First-principles data

| crystal | symmetry | functional | result |
|---|---|---|---|
| C10H10Cu3N4O12 | P21/c | r2SCAN+rVV10 shifted to the HSE06 gap | long-wavelength refractive index 1.79; optical permittivity ε_opt 3.22; n(589 nm) 1.84; long-wavelength Δn 0.387; birefringence Δn at 589 nm 0.428; Abbe value 25 |
| Tl2CrZr2S6 | C2/m | r2SCAN | electron effective mass m* 1.20 m₀ |
| Na2CaP2O7 | P-1 | GW (G₀W₀@r2SCAN) | calculated direct band gap 8.75 eV; quasiparticle weight at the valence band maximum 0.81; quasiparticle renormalization factor Z at the CBM 0.88 |
| C18H17BrO4 | P-1 | r2SCAN+rVV10 | average C Bader charge 0.20 e; average H Bader charge 0.07 e; average O Bader charge -1.17 e; average Br Bader charge -0.10 e |
| KAl2Br8 | P-1 | r2SCAN+rVV10 | Nv at 300 K 7.7e+20 cm^-3; splitting between the top valence band and the next same-spin band 0.00 eV |
| ZrTi2SnC | P4/mmm | r2SCAN | number of electrons in occupied 4d states per Zr atom 3.2; DOS-weighted average of E − EF over occupied Zr 4d states -2.65 eV; number of electrons in occupied 3d states per Ti atom 2.8; DOS-weighted average of E − EF over occupied Ti 3d states -2.11 eV; number of electrons in occupied 5s states per Sn atom 1.3; DOS-weighted average of E − EF over occupied Sn 5s states -8.50 eV |
| KAcTiO4 | P4/nmm | HSE06 | calculated direct band gap 4.23 eV; calculated Eg (with SOC) 4.02 eV; calculated minimum vertical band gap in the presence of SOC 4.06 eV |
| NaUVO5 | C2/c | r2SCAN+U | U local moment 1.00 Bohr magnetons; V local moment 0.66 Bohr magnetons |